Computed values

Cr2Rh3Zn (space group P4/mmm)
functional: hybrid DFT (HSE06)
electronic density of states near the Fermi level (within about 0.2 eV): 0.467 states/eV per atom
spin polarization ratio near the Fermi energy: 45.70 %
largest single-site spin moment (m_max): 3.063 Bohr magnetons

CaCr2B6 (space group Immm), substitutional Co impurity at the Cr site, on 1 of 6 sublattice sites
functional: HSEsol
remark: doubtful: the average over energy may be far from the value at the Fermi level itself, and can even change the other way
electronic density of states near the Fermi level (within about 0.4 eV): 0.303 states/eV per atom

MnCuO2 (space group I4122)
functional: SevenNet-l3i5 (machine-learned potential)
arithmetic mean of the Voigt and Reuss shear moduli: 20.02 GPa
Young's modulus (Voigt–Reuss–Hill average): 57.08 GPa
highest Γ-point phonon frequency of the simulation cell: 461.7 cm-1
isotropic Poisson ratio (VRH): 0.426

V3C, (100) slab, thickness: approx. 8 Å
functional: DFT (r2SCAN)
vacuum work function: 4.41 eV

Mg4NiAu2(10-10) surface (space group R-3m), t_film = 6.4 Å
functional: DFT (r2SCAN)
vacuum work function: 3.62 eV

CuAl7 (space group P4/mmm), substitutional Mn impurity at the Cu site, on 1 of 8 sublattice sites
functional: DFT (PBEsol)
ΔE_sub: -0.34 eV

HgCoC4N4S4 (space group C2), neutral H interstitial, 28-atom cell
functional: DFT (r2SCAN)
maximum host-atom displacement: 0.614 angstrom

Ti4MoSi3 (space group Cmmm), neutral Si-site vacancy (next to 1 Mo, 3 Si and 8 Ti), 32 atoms per supercell, pure elements as reference
functional: hybrid DFT (HSE06)
remark: doubtful: it includes the strain energy of another functional's geometry
ΔEf: 2.30 eV

MgHgS2 (space group Cm), (010) surface, 3.8 Å film
functional: DFT (PBEsol)
specific surface energy: 0.35 J/m^2

In3Te(001) surface (space group Pnma), t_film = 9.7 Å
functional: DFT-LDA
remark: doubtful
electronic density of states near the Fermi level (within about 0.2 eV): 0.399 states/eV per atom

Pd3AuTe8 (space group C2/m)
functional: rev-vdW-DF2
electronic density of states near the Fermi level (within about 0.4 eV): 0.494 states/eV per atom

LaRu2AlO6 (space group Pmn21), substitutional Hf impurity at the La site, on 1 of 4 sublattice sites
functional: PET-OMat-S (machine-learned potential)
ΔE_sub: -0.43 eV

Co2Ni7(11-20) surface (space group P-31m), t_film = 6.4 Å
functional: HSE12
remark: doubtful: the run may have ended in a false, metastable or unconverged electronic or spin state
net spin moment: 1.12 μB/atom

Ti5Ru6Sb (space group Immm)
functional: DFT (PBEsol)
remark: without LO-TO splitting
highest Γ-point phonon frequency: 328 cm-1

Co2Al5 (space group P63/mmc), substitutional Sn impurity at the Al site (next to 6 Al and 6 Co), on 1 of 20 sublattice sites
functional: DFT (PBEsol)
ΔE_sub: 1.76 eV

Sr2BiF2 (space group I4/mmm), neutral Bi self-interstitial, supercell of 25 atoms
functional: DFT (PBEsol)
electronic density of states near the Fermi level (within about 0.4 eV): 0.158 states/eV per atom